Computed values

Formula, Space group, System, Functional, Mean distance to the closest neighbouring atom [Å], Average distance from the Zn site to its 4 nearest neighbors [Å]
KAgZnSeS, P-1, on the lattice of KAgCdSeS, r²SCAN, 2.585, 2.503